Formula  Functional  Remark  Result
amorphous Ge26Se57S17  r2SCAN+rVV10  a learned potential made the glass  density 3.85 g/cm^3
amorphous Hf0.65Zr0.35O1.021N0.653  r2SCAN+rVV10  a learned potential made the glass  density 8.368 g/cm^3; Young modulus 161.307 GPa; avg. CN of cations 5.986; mean nearest-neighbour bond distance 2.137 Å; formation energy relative to the pure elements -2.880 eV per atom
amorphous Hf0.69Sr0.2Zr0.11O1.377N0.282  r2SCAN+rVV10  a learned potential made the glass  density 8.073 g/cm^3; Young modulus 121.333 GPa; avg. CN of cations 6.163; mean nearest-neighbour bond distance 2.221 Å; formation energy relative to the pure elements -3.298 eV per atom
amorphous Ga17As7Sn5Se71  r2SCAN+rVV10  a learned potential made the glass  density 4.615 g/cm^3; Young modulus 22.161 GPa; mean coordination 2.713; mean nearest-neighbour bond distance 2.447 Å; formation energy relative to the pure elements -0.277 eV per atom
amorphous Si0.72Ca0.17Mg0.11O0.545N0.784  r2SCAN+rVV10  a learned potential made the glass  density 2.89 g/cm^3
Fe71B24W5 glass  DFT-r2SCAN  a learned potential made the glass  density 8.130 g/cm^3; mean coordination 12.13; mean nearest-neighbour bond distance 2.470 Å; formation energy relative to the pure elements 0.030 eV per atom
amorphous 43.6SnO2–21.2In2O3–20.6ZrO2–14.5ZnO (mol%)  r2SCAN+rVV10  a learned potential made the glass  density 6.40 g/cm^3
amorphous Ge28As15Se57  r2SCAN+rVV10  a learned potential made the glass  density 4.328 g/cm^3; Young modulus 19.548 GPa; mean coordination 2.707; mean nearest-neighbour bond distance 2.408 Å; formation energy relative to the pure elements -0.139 eV per atom
amorphous 53.4HfO2–33TiO2–13.6Lu2O3 (mol%)  r2SCAN+rVV10  a learned potential made the glass  density 7.99 g/cm^3
amorphous 52.7Ta2O5–47.3ZrO2 (mol%)  r2SCAN+rVV10  a learned potential made the glass  density 7.029 g/cm^3; Young modulus 113.186 GPa; avg. CN of cations 5.943; mean nearest-neighbour bond distance 2.019 Å; formation energy relative to the pure elements -3.203 eV per atom
Co77B18Ta5 glass  DFT-r2SCAN  a learned potential made the glass  density 9.17 g/cm^3
Zr62Si38 glass  DFT-r2SCAN  a learned potential made the glass  density 5.688 g/cm^3; mean coordination 11.823; mean nearest-neighbour bond distance 3.047 Å; formation energy relative to the pure elements -0.603 eV per atom